DFT results

Compound; Symmetry; Case; Theory; Remark; Result
MoVTaO8; Cm; under 2.5 GPa pressure; r²SCAN; -; mh* (harmonic average over directions) 2.180 m_e
W2Nb2Se5Te3; P3m1; -; r²SCAN; -; calculated electronic band gap 0.00 eV
AlYSi2O7; C2; -; r²SCAN; doubtful: it includes the strain energy of another functional's geometry; formation enthalpy -3.34 eV/atom
Hf3SiO8; Pmm2; at the lattice parameters of Hf3TiO8; BLYP; doubtful; mh* (harmonic average over directions) 1.206 m_e